Computed values

According to a collision-limit estimate on ωB97M(2)//PBE0-D3(BJ) with Lindemann falloff, the gas-phase reaction CH3NCO → CH3N + CO (remark: not checked against measurements; the products need a change of spin) has a decadic logarithm of the maximum rate coefficient in s⁻¹ at 300 °C in 100 Pa of N2 of -12.3.